Calculated properties

Task: estimate the r2SCAN+rVV10 result for C₁₂H₁₂NaO₁₂Y (C222₁).
Answer: electron occupation of the 2p subshell per oxygen atom 4.8 and occupied O 2p band centre relative to the VBM -3.45 eV

Q: What does r2SCAN give for Y₂Pd₃PtIn₂ (P3m1)?
A: The density of electronic states at εF is 0.58 per eV per atom.

Q: What does r2SCAN+rVV10 give for HgAuBr₄ (C2/c)?
A: The enthalpy of formation is -0.30 eV/atom.

Task: estimate the r2SCAN shifted to the HSE06 gap result for TlBi₂ScO₆ (R3).
Answer: refractive index perpendicular to the c axis at 589 nm 2.46 and refractive index along the c axis at 589 nm 2.34